{"compound": "diamond-cubic Ge", "space_group": "Fd-3m", "system": "Ga on Ge's site next to S on Ge's site, at the measured lattice, charge +1, atom: Ge with 3 Ge at 2.45 to 2.47 Å and 1 S at 2.49 Å, 2.5 Å from the defect", "method": "r2SCAN", "ground-state q_Bader(Ge) [e]": 0.23, "Ge Bader charge variation ΔQ with respect to the perfect lattice [e]": 0.23}